Simulation summary

| compound | system | method | remark | thermochemical threshold E$_{th}$(0 K) [eV] |
|---|---|---|---|---|
| gas-phase ion-pair formation e⁻ + HfEt(NMe2)3 → HfEt(NMe2)2⁺ (rearranged) + NMe2⁻ + e⁻ | - | ωB97M-V//ωB97X-D3(BJ) | not checked against measurements | 9.07 |
| the gas-phase dissociative ionization e⁻ + Mg(NMe2) → Mg + NMe2⁺ + 2 e⁻ | - | CCSD(T)//ωB97X-D3(BJ) | not checked against measurements; a ground state's spin is unsure; the ion is taken intact, though it has a lower isomer | 10.25 |
| CF$_{3}$⁻ + CHF$_{2}$ channel of dissociative attachment to C$_{2}$HF$_{5}$ in the gas phase | parent molecule: pentafluoroethane | B2GP-PLYP-D3(BJ)//ωB97X-D3(BJ) | not checked against measurements | 2.29 |
| electron-induced loss of a singly charged oxygen cation from gas-phase GeOBr leaving neutral GeBr and 2 free electrons | - | CCSD(T)//ωB97X-D3(BJ) | not checked against measurements | 17.62 |